r2SCAN+rVV10 run on Ba2AuPaS5 (Cmc21) finished: VBM-referenced center of mass of the occupied Pa 5f partial DOS = -2.20 eV, S 3p PDOS per atom integrated over occupied states = 4.8, VBM-referenced center of mass of the occupied S 3p partial DOS = -2.90 eV
r2SCAN+rVV10 run on NaScGeTe3 (P21/m) finished: VBM-referenced center of mass of the occupied Te 5s partial DOS = -11.00 eV, Te 5p PDOS per atom integrated over occupied states = 4.6, VBM-referenced center of mass of the occupied Te 5p partial DOS = -2.48 eV
r2SCAN+rVV10 run on Cs2Ba2USe6 (C2/m) finished: VBM-referenced center of mass of the occupied U 5f partial DOS = -0.90 eV, Se 4p PDOS per atom integrated over occupied states = 4.8, VBM-referenced center of mass of the occupied Se 4p partial DOS = -1.27 eV
r2SCAN+U+rVV10 run on CoSnBr6 (C2/c) finished: VBM-referenced center of mass of the occupied Br 4p partial DOS = -1.66 eV
r2SCAN+rVV10 run on Na2BaCeSe4 (P2/m) finished: VBM-referenced center of mass of the occupied Se 4p partial DOS = -1.29 eV
r²SCAN run on LaTiS3 (Pnma) finished: VBM-referenced center of mass of the occupied S 3p partial DOS = -3.59 eV
r²SCAN run on Na3Bi2MnS6 (C2/m) finished: VBM-referenced center of mass of the occupied S 3p partial DOS = -2.45 eV
r2SCAN+rVV10 run on Cs2TlBaBr5 (Cmc21) finished: VBM-referenced center of mass of the occupied Ba 5p partial DOS = -12.33 eV, Br 4p PDOS per atom integrated over occupied states = 5.7, VBM-referenced center of mass of the occupied Br 4p partial DOS = -1.96 eV